Simulation summary

- Sr₁₁O₈ (R3̄m): r2SCAN+rVV10 magnetic moment 0.00 μB per atom
- C15 TiFe2 (Fd-3m): DFT-r2SCAN magnetic moment 1.13 μB per atom
- Y4CuTe4 (Pnma): DFT-r2SCAN magnetic moment 0.00 μB per atom
- Lu₄HfGe₂O₁₂ (P1̄): DFT-HSE06 magnetic moment 0.00 μB per atom